Within optB88-vdW//rev-vdW-DF2, the reaction Al(N(CH3)2)3Cl* → Al(N(CH3)2)2Cl* + N(CH3)2* on Al-terminated Ni2Al3(10-11) (remark: the same calculation in rev-vdW-DF2 missed its lab check) is found to have an ETS − EIS, with the adsorbed reactant as initial state of 0.61 eV.
Within r²SCAN, F on O's site next to Zr on Y's site in cubic Y2O3 in Ia-3 (in its lowest form at each charge) (remark: not checked against measurements) is found to have a (0/1+) donor level above the valence band of 3.99 eV, a linear pressure coefficient of ε(+1/0) − E_VBM of 19 meV/GPa and a pressure derivative of the (+1/0) level depth below the conduction-band minimum of 8 meV/GPa.
Within RPBE//r2SCAN+rVV10, Rh(100) + 0.9 Cl/nm² (adsorbed on the bare surface) (simulation cell with a 1.15 nm² cross-section parallel to the surface) (remark: r2SCAN+rVV10 missed its lab check on level shifts) is found to have a Φ of 4.88 eV and a change in surface work function compared with the surface before modification of -0.04 eV.
Within GGA-PBEsol, an individual tin atom adsorbed on Si(111) whose outermost atoms are each terminated by one chlorine atom (remark: the same calculation in r2SCAN+rVV10 missed its lab check on barriers; the adatom is metastable, as it's lower once it enters or rearranges the surface) is found to have an activation energy for adatom hopping along the easiest direction of 0.558 eV.
A Ga atom (with a share of the trapped electrons; neighbours O at 1.88, 1.92 and 1.97 Å; nearest metal In at 2.64 Å; 1.49 Å from the defect) at an O vacancy (charge 0; the missing O was bonded to 1 In and 2 Ga; nearest metals In at 1.4 Å, Ga at 1.5 Å, Ga at 2.5 Å, In at 3.4 Å and Ga at 3.6 Å) in amorphous In-Ga oxide (In:Ga = 1:5) was studied in r²SCAN (remark: not checked against measurements; a learned potential made the glass; with the core hole its sign may differ), where its initial-state Ga 1s core-level shift (CLS) from the mean Ga binding energy in the defect-free film equals 0.54 eV and its initial-state Ga 1s core-level shift (CLS) from the same atom's binding energy in the pristine structure equals 0.21 eV.
platinum in place of an zirconium atom in amorphous Zr41Si11N48 (arithmetic mean over sites) was studied in r²SCAN (remark: not checked against measurements; a learned potential made the glass), where its energy of substitution with Pt and Zr chemical potentials taken from the bulk elements equals 2.85 eV.
Zn on Sn's site in rutile SnO2 in P42/mnm (net spin 1 μB at charge -1 and 0 μB at charge -2) was studied in r2SCAN + one-dimensional multiphonon theory with HSE06 coupling (remark: from an extrapolated curve; near or past the s-wave limit, so it only shows fast capture; such values missed their lab check badly, and real capture can be far faster), where its direct multiphonon hole capture cross-section at 300 K, charge state -2 equals 2.6e-13 cm².
Within r²SCAN, polar orthorhombic (Pca21) Hf0.5Zr0.5O2 with La on 6.25% of the cation sites and W on 3.12% of the cation sites (stress-free, one Zr15Hf14La2WO64 SQS, monodomain, 1 = long axis, 3 = polarization direction with fluorite as the nonpolar reference) (remark: not checked against measurements) is found to have an elastic modulus C44 of 84 GPa, an elastic modulus C55 of 70 GPa and an elastic modulus C66 of 110 GPa.
Vanadium on the magnesium site in rutile MgF2 was studied in DD-RSH-CAM, where its minimum V–F interatomic distance in charge state +3 equals 1.73 Å, its V off-site displacement, q = +3 equals 0.00 Å, its minimum V–F interatomic distance in charge state +2 equals 1.79 Å, its V off-site displacement, q = +2 equals 0.00 Å, its minimum V–F interatomic distance in charge state +1 equals 1.92 Å and its V off-site displacement, q = +1 equals 0.00 Å.
Tungsten on the hafnium site paired with silicon on the hafnium site in ordered Hf0.5Zr0.5O2 in Pc (polar orthorhombic phase, Hf and Zr in alternate (001) planes, charge -1, spin 3/2, about C1 symmetry, nucleus: Zr with 7 O at 2.06 to 2.30 Å, 3.34 Å from the atom with the most spin) was studied in HSE (remark: hardly checked against measurements for such a metal; the isotropic part is numerically unsure by about 3 MHz; the isotropic part lacks core polarization), where its A(⁹¹Zr) principal value (smallest in magnitude) equals -5.76 MHz, its ⁹¹Zr hyperfine interaction tensor eigenvalue of second-largest magnitude equals -6.45 MHz and its ⁹¹Zr hyperfine interaction tensor eigenvalue of greatest magnitude equals -6.72 MHz.
Within RPBE on r2SCAN geometries, Rh migration by the vacancy mechanism in NbC in Fm-3m (on C's site, paired with a vacancy of C) (remark: not checked against measurements; the ideal crystal is unstable in this method; activation energies built on it missed their lab check) is found to have a 3D migration barrier of 2.53 eV and a maximum saddle-point energy of the dopant-moving jumps, with the lowest dopant–vacancy pair as zero of 1.67 eV.
Atomic site-swapping disorder in ScSi in Cmcm (chemical long-range order 0.75 on a scale from 0 for random to 1 for ordered) was studied in GGA-PBEsol (remark: the lattice partly rebuilt itself on relaxing; a cell changed shape, which a film might not allow; not fully relaxed), where its volumetric mass density equals 3.33 g/cc and its volume dilatation referred to a perfect lattice of as many sites (uncertain by no less than 0.5 percentage points) equals 3.0 %.
Within LAK on r2SCAN geometries, heavily manganese-doped β-Ga2O3 (C2/m) with dopants occupying 8.33% of the gallium sites (3.2×10²¹ atoms/cm³) (dopants: neutral and periodic, site neighbors: 6 O, lattice: undoped r2SCAN, site symmetry: m, SOC: off) (remark: not checked against measurements; another form is close in energy, and other methods may prefer it) is found to have a doping-induced valence band edge shift (aligned at the host cores) of 0.006 eV, a spectral weight retained by the valence band edge of 86 %, a Mn contribution to the valence band maximum of 2.7 %, an Ev(minority spin) − Ev(majority spin) of 0.026 eV, a conduction-band shift ΔEc relative to the undoped crystal, aligned at the host cores of 0.205 eV and a Bloch spectral weight of the CB edge of 96 %.
A metal with a share of the trapped electrons at an O vacancy (charge 0) in amorphous InGaZnO4 of low density (5.53 g/cm³) was studied in r²SCAN (remark: such values missed their lab check, which had only other elements; a learned potential made the glass; some sites may ionize in a larger cell; some sites include a lasting rearrangement of the glass), where its absolute value of C_Q(¹¹⁵In), averaged over the 3 sites with 5-fold oxygen coordination equals 226 MHz.
Within ωB97M-V/SMD//B3LYP-D4, the second intermediate in the aqueous cleavage of the Ge-Ge bond of Ge(GeH3)(OH)F-GeH3 (a cluster model of germanium) by OH⁻ (3 further explicit waters, etchant at 1 mol/L, associative path; at this point: with the bond broken and a new group on the center) is found to have a net atomic charge of the germanium centre from intrinsic atomic orbitals of 1.39 e and an IAO charge q(Ge) of the leaving atom of -0.39 e.
Within binary-encounter-Bethe (BEB) theory on G0W0 levels//ωB97X-D3(BJ), gaseous GeOI (name: iodooxogermanium) (remark: not checked against measurements) is found to have a total ionisation cross section σ_ion for 10 eV electrons of 0.0199 Å², a total ionisation cross section σ_ion for 12 eV electrons of 0.660 Å², a total ionisation cross section σ_ion for 15 eV electrons of 2.37 Å², a total ionisation cross section σ_ion for 20 eV electrons of 4.83 Å², a total ionisation cross section σ_ion for 30 eV electrons of 7.86 Å² and a total ionisation cross section σ_ion for 50 eV electrons of 9.92 Å².
Within DD-RSH-CAM, a titanium interstitial in cubic Sc2O3 in Ia-3 is found to have a minimum Ti–O interatomic distance in charge state +4 of 1.90 Å, a minimum Ti–O interatomic distance in charge state +3 of 1.99 Å, a minimum Ti–O interatomic distance in charge state +2 of 2.10 Å, a minimum Ti–O interatomic distance in charge state +1 of 2.16 Å, a minimum Ti–O interatomic distance in charge state 0 of 2.17 Å and a minimum Ti–O interatomic distance in charge state -1 of 2.19 Å.
the gas-phase ion-pair formation e⁻ + Zr(OMe)4(OMe2) → Zr(OMe)3(OMe2)⁺ + OCH3⁻ + e⁻ was studied in r2SCAN-D4//ωB97X-D3(BJ) (remark: not checked against measurements), where its minimum energy thermochemically required for the reaction at 0 K equals 7.50 eV.
A C atom (in C12H33N4Zr; bonded to 3 H and N; one of 4 alike) of reacted Zr(NEtMe)4 (turned into C12H33N4Zr (with H from the slab, on O)) on SiO2(0001) (α-quartz, 9.7 geminal silanols/nm²) (surface concentration Γ = 0.70 nm⁻²) was studied in HSE06 ΔSCF on r2SCAN+rVV10 geometries (remark: not checked against measurements; other products may be lower), where its C 1s core-level binding-energy shift relative to C bonded to 3 H and N in gaseous Zr(NEtMe)4, averaged over 4 such atoms equals -0.11 eV.
Y in solid solution in ZrSi2 in Cmcm (Δμi ≤ 0 and vacancy E_f ≥ 0 as the only bounds on the rich limits, no limits from other compounds) was studied in r²SCAN (remark: this method missed its lab check), where its equilibrium activation energy for diffusion by the Zr vacancy mechanism, relative to its most stable site (Zr-rich limit) equals 8.15 eV and its activation energy for Zr-vacancy-mediated diffusion at equilibrium under Si-rich conditions, referenced to the most stable site equals 6.56 eV.
Within r2SCAN-D4//ωB97X-D3(BJ), the gas-phase ligand exchange between Ti(CH3CH(CH3)O)4 and Si2H6 yielding Ti(CH3CH(CH3)O)3(SiH3) and SiH3OCH(CH3)2 (remark: not checked against measurements) is found to have an enthalpy barrier at 298 K with respect to the free reactants on the singlet potential energy surface of 87.9 kJ mol⁻¹.
a free-standing (101) film of 6 cation layers cut from tetragonal (P42/nmc) Hf0.5Zr0.5O2 (indexed on a 3.6 × 3.6 × 5.2 Å cell, Hf and Zr in alternate planes, with 2 H2O taken up on each face, doped with 1 Sr for Hf and 1 O vacancy per 45 Å² cell, dopants in the outermost cation layer at the face with the higher vacuum level before doping) was studied in r2SCAN on r2SCAN+rVV10 geometries (remark: not checked against measurements; sensitive to the arrangement of H), where its dopant-induced change in the vacuum energy difference across the slab (surface with higher E_vac before doping minus the opposite surface) equals -1.69 eV.
zinc blende GaN co-doped with 8.33% Sr and 8.33% Hf on the cation sites (stress-free, Ga40Sr4Hf4N48 SQS supercell, one configuration) was studied in r2SCAN+rVV10, where its mean atomic charge of Ga from Bader analysis equals 1.63 e, its mean atomic charge of Hf from Bader analysis equals 2.32 e, its mean atomic charge of Sr from Bader analysis equals 1.44 e and its mean atomic charge of N from Bader analysis equals -1.67 e.
Within RPBE, a regular Si-O bond near the interface of HfO2/SiO2 on Si(110) (1.0 Å into the amorphous SiO2 from interface 1, the upper (110) face of Si against SiO2, total charge 0, reaction: among the atoms of Si-O + H2, a step that breaks H-H and forms O-H and Si-H) (remark: one path at one site in one model; may include a change elsewhere in the stack; the reactants have a lower arrangement; not checked against measurements) is found to have a ΔEIS vs. neutral site + H2(g) of 1.26 eV.
Within r2SCAN+rVV10, adsorbed NH2 on bare amorphous HfO2 (0.84 intact molecules per nm²) (remark: not checked against measurements; one small patch, and a learned potential made the glass) is found to have an adsorption energy E_ads (negative = exothermic) of -1.80 eV.
Within rev-vdW-DF2, a bilayer of GaSe-type Ga2SeTe (Se-Ga-Ga-Te from the bottom) on GaSe-type Ga2SeTe (Te-Ga-Ga-Se from the bottom) sliding from AbbA BaaB to AbbA CbbC stacking (anion positions in capital letters, lowest atomic plane first) (remark: not checked against measurements; sensitive to the choice of valence shells) is found to have an interlayer binding energy (in AbbA CbbC stacking) of 15.94 meV/Å², an energy barrier for interlayer sliding away from AbbA CbbC stacking of 26.32 meV per unit cell, a sliding barrier per area (out of AbbA CbbC stacking) of 1.952 meV/Å², an activation energy for interlayer sliding from AbbA BaaB stacking of 12.23 meV per unit cell and a peak interlayer shear stress (out of AbbA CbbC stacking) of 413 MPa.
Cu(hfac)2 adsorbed on Al/Cu-terminated θ-CuAl2(101) (hfac: hexafluoroacetylacetonate) was studied in detailed balance with unit sticking on rev-vdW-DF2 (remark: this method missed its lab check on binding energies; a bond is so stretched that an adsorbate may be little more than its pieces; some starts fell apart, so it may be short-lived), where its log10(k_des/s⁻¹) at 200 °C equals -22.5, its log10(k_des/s⁻¹) at 300 °C equals -15.4 and its log10(k_des/s⁻¹) at 400 °C equals -10.5.
indium in place of an tungsten atom in amorphous W2C (arithmetic mean over sites) was studied in RPBE on r2SCAN geometries (remark: not checked against measurements; a learned potential made the glass), where its energy of substitution with In and W chemical potentials taken from the bulk elements equals 1.95 eV.
Within r2SCAN ΔSCF, Be on In's site next to a vacancy of P in zinc-blende InP in F-43m (charge 0, atom: P with 1 Be at 2.14 Å and 3 In at 2.57 to 2.58 Å, 2.1 Å from the defect) (remark: such values missed their lab check, which had only other elements; one k-point can split like atoms by about 0.3 eV) is found to have a binding-energy shift of the P 2p photoemission peak from its position in the defect-free material of -0.09 eV, an initial-state contribution to the P 2p core-level shift relative to the perfect crystal of -0.17 eV and a final-state contribution to the P 2p core-level shift relative to the perfect crystal of 0.08 eV.
Within rev-vdW-DF2, CH3C(O)CC(CH3)O adsorbed on Al/Rh-terminated RhAl(110) precovered with 5.9 O per nm² (1.01 nm² cell) (remark: this method missed its lab check on clean surfaces; the surface itself rearranges) is found to have a formation energy relative to CH4(g), H2O(g) and H2(g) of 4.42 eV and an adsorption energy difference from the bare surface (positive if weaker) of 0.09 eV.
A C atom (in CO; bonded to O, and to Ru of the surface) of the adsorbed product of the step W(CO)6 → W(CO)5* + CO* on clean Ru(0001) surface (surface concentration Γ = 0.99 nm⁻²) was studied in PBEsol ΔSCF on r2SCAN+rVV10 geometries (remark: its lab check passed, but had no case like this; the product may have lower forms), where its C 1s core-level binding energy (CLBE, Fermi-level reference, aligned to one measured peak) equals 285.63 eV.
Within GGA-PBEsol, polar o-Hf0.5Zr0.5O2 with 12.5% of the cations replaced by Ga and 3.12% of the O sites left vacant as compensation (in-plane cell vectors of the polar phase's (001) plane scaled by -2% biaxial strain, own orientation of lowest energy, one special quasi-random Hf14Zr14Ga4O62 cell) (remark: not checked against measurements) is found to have a relative energy (polar Pca2_1 film = 0) of -20.1 meV per formula unit.